Calculated properties

Calculations on a Zn atom (bonded to 3 Rh of the surface) of the adsorbed product of the step ZnEt* → Zn* + Et* (earlier: ZnEt2 dissociates at its bond to Et) on clean (111) surface of rhodium (surface coverage 1.01 nm⁻²) with PBEsol ΔSCF on r2SCAN+rVV10 geometries (remark: not checked against measurements; the product may have lower forms) yield a work-function-corrected Zn 2p3/2 core-level shift relative to Zn bonded to 2 C in gaseous ZnEt2 (adsorbate-free surface Φ added) of -2.03 eV.
Calculations on a surface Zn atom (bonded to 4 O; 1.3 Å below the adsorbate-free surface's top heavy atom; one of 3 alike) beside intact adsorbed Hf(NMe2)4 on (0001) face of wurtzite-structure ZnO after hydroxylation, carrying 5.6 OH bridges per nm² (surface coverage 0.92 nm⁻²) with r2SCAN ΔSCF on r2SCAN+rVV10 geometries (remark: its lab check passed, but had no case like this; the slab has an unscreened polarization field; the slab's own field lowers the top's lines by roughly 0.2 eV against the substrate's; a bond of the surface opens; less sure, as electrons probably drifted into a level that the hole pulls down) yield a zinc 2p3/2 core-electron binding energy shift (ΔCEBE) from the same level in the substrate of 0.48 eV.
With r2SCAN ΔSCF on r2SCAN+rVV10 geometries, we obtain for a Zn atom (in C2H5Zn; bonded to C, and to 2 O of the surface) of the adsorbed product of the step O-H* + ZnEt2 → O-ZnEt* + C2H6 on amorphous HfO2 with 6.7 OH per nm² (coverage 0.84 per nm²) (remark: not checked against measurements; one small patch, and a learned potential made the glass; the product may have lower forms) a core-level Zn 2p3/2 binding-energy shift relative to Zn bonded to 2 C in gaseous ZnEt2 of -1.95 eV, an initial-state part of the Zn 2p3/2 shift (relative to Zn bonded to 2 C in gaseous ZnEt2) of -1.09 eV and a final-state (screening) part of the Zn 2p3/2 shift (relative to Zn bonded to 2 C in gaseous ZnEt2) of -0.86 eV.
Calculations on a surface Zn atom (bonded to 3 S, and to S of the adsorbate; 0.2 Å below the adsorbate-free surface's top heavy atom) beside intact adsorbed EtSH on bare zinc-blende ZnS(110) (surface coverage 0.82 nm⁻²) with r2SCAN ΔSCF on r2SCAN+rVV10 geometries (remark: its lab check passed, but had no case like this) yield a zinc 2p3/2 core-electron binding energy shift (ΔCEBE) from the same level in the substrate of -0.14 eV, an initial-state contribution to the Zn 2p3/2 core-level shift relative to the substrate peak of -0.31 eV and a Zn 2p3/2 final-state shift vs. the substrate line of 0.17 eV.
With r2SCAN ΔSCF on r2SCAN+rVV10 geometries, we obtain for a Zn atom (in CH3Zn; bonded to C, and to 3 Mo of the surface) of reacted ZnMe2 (split into CH3Zn (on Mo) and CH3 (on Mo)) on bare Mo(110) (coverage 0.89 per nm²) (remark: not checked against measurements; other products may be lower) a core-level Zn 2p3/2 binding-energy shift (relative to Zn bonded to 2 C in gaseous ZnMe2, after adding the adsorbate-free surface's work function) of -3.15 eV, an initial-state part of the Zn 2p3/2 shift (relative to Zn bonded to 2 C in gaseous ZnMe2, after adding the adsorbate-free surface's work function) of 0.43 eV and a final-state (screening) part of the Zn 2p3/2 shift (relative to Zn bonded to 2 C in gaseous ZnMe2, after adding the adsorbate-free surface's work function) of -3.58 eV.